First-principles data

Mo(111) with adsorbed SiH$_{2}$Br
functional: rev-vdW-DF2
remark: some starts fell apart, so it may be short-lived
net Bader charge on the adsorbate: -0.55 e
work function change on adsorption (one adsorbate per 1.2 nm²): 0.11 eV
highest harmonic wavenumber of the adsorbate: 2078 cm-1

a-Si$_{3}$N$_{4}$ surface bearing 4.3 NH$_{2}$ groups and 4.3 NH groups per nm², tricarbonyl(trimethylenemethane)ruthenium adsorbed on a full inhibitor layer of methanesulfonic acid (bound by MeSO3H + NH2* → CH3SO3* + NH3; 3.4 per nm²), 1.16 nm² slab cell, gas phase at 10 Pa
functional: transition-state theory on r²SCAN+rVV10
remark: not checked against measurements; one patch of a glass that a learned potential made; the slab has a lower form; with estimated vibrations
log10 of the equilibrium fractional coverage by the intact molecule, ignoring reactions (250 °C): -7.9